Q: What does DFT-r2SCAN give for an In atom (bonded to 5 O; to 4 O without the defect; 2.41 Å from the defect) at interstitial H (charge -1; as a hydroxyl; nearest metals In at 2.4 Å, In at 2.5 Å, Zn at 2.6 Å, Zn at 2.8 Å and Ga at 3.1 Å) in a-InGaZnO4 (low density, 5.24 g/cc) (remark: not checked against measurements; a learned potential made the glass; metals trap two of the electrons, and in HSE06 such forms are almost never as stable as charge +1; includes a lasting rearrangement of the glass; without the cell's charged background, about 0.2 eV higher per unit of positive charge; with the core hole its sign may differ)?
A: The initial-state In 1s binding-energy shift (relative to its element's mean in the defect-free film) is -0.29 eV and the initial-state In 1s binding-energy shift (relative to the same atom without the defect) is -0.47 eV.